Calculated properties

With r2SCAN, we obtain for CoAsTe(001) (P2<sub>1</sub>3) (8.9 Å thick film) an ionization potential (IP) of 4.90 eV.
With r2SCAN, we obtain for CdCu<sub>2</sub>SiSe<sub>3</sub>Te(010) (Cm) (8.2 Å thick film) an ionization potential (IP) of 5.57 eV.
With r²SCAN+SOC, we obtain for ordered Si<sub>0.5</sub>Ge<sub>0.5</sub>(100) (Fmmm) (13.7 Å film with H-terminated surfaces) an ionization potential (IP) of 4.46 eV.
With r²SCAN+rVV10, we obtain for KHBr<sub>2</sub>(11-20) (P6<sub>3</sub>/mmc) (5.1 Å thick film) an ionization potential (IP) of 6.97 eV.
Calculations on NbLuSr<sub>2</sub>O<sub>6</sub> double perovskite(010) (11.6 Å thick film) with SOGGA yield an ionization potential (IP) of 5.50 eV.
Calculations on V<sub>2</sub>TiBaO<sub>8</sub>(10-10) (P-3m1) (9.5 Å thick film) with PBEsol yield an ionization potential (IP) of 7.31 eV.
With r²SCAN+D3(BJ)-ATM, we obtain for a freestanding sheet of germanium diarsenide (Pbam) (1L nanosheet) an ionization potential (IP) of 5.39 eV.
Calculations on the (010) surface of Al2AsSb (Pmc21) (14.4 Å film) with HSE06 yield an ionization potential (IP) of 5.19 eV.